Crystal & Case & Functional & Remark & Result \\
\hline
non-crystalline Al$_{2}$O$_{3}$ with 7.2 surface OH groups per square nanometer & MoO2Cl2 adsorbed on a full inhibitor layer of pinacolborane (bound by HBpin + H* → BC6H12O2* + H2; 2.7 per nm²), 1.11 nm² periodic slab model & r2SCAN+rVV10 & one patch of a glass that a learned potential made; the slab has a lower form & shortest distance from the molecule's O to an inhibitor's H 2.31 angstrom; height of the precursor Mo atom above the topmost heavy atom of the undisturbed layer -1.1 angstrom; total Bader charge of the adsorbed molecule -0.01 e \\
Ru(0001) with a (2×2) overlayer of 0.25 ML O in hcp hollow sites & tricarbonyl(trimethylenemethane)ruthenium adsorbed on a full inhibitor layer of aniline (bound by aniline → C6H6N* + ½ H2; 4.0 per nm²), 1.76 nm² periodic slab model & r2SCAN+rVV10 & - & shortest distance from the molecule's O to an inhibitor's H 2.36 angstrom; height of the precursor Ru atom above the topmost heavy atom of the undisturbed layer 1.5 angstrom; total Bader charge of the adsorbed molecule -0.04 e \\